DFT results

formula, symmetry, method, result
triclinic CH7N7O4, P-1, r²SCAN+rVV10, C24 1.7 GPa; C25 -1.4 GPa; C26 0.5 GPa; C34 -10.4 GPa; C35 -0.5 GPa; C36 -0.2 GPa
orthorhombic CrFe, Cmme, DFT-r2SCAN, C11 373 GPa; C12 150 GPa; C13 138 GPa; C22 364 GPa; C23 128 GPa; C33 371 GPa
rhombohedral GeNiO3, R-3, r²SCAN+U, C15 18.2 GPa
cisplatin (Cl2H6N2Pt), -, r²SCAN+rVV10, C11 54.6 GPa; C12 10.2 GPa; C13 7.5 GPa; C22 39.0 GPa; C23 9.2 GPa; C33 38.0 GPa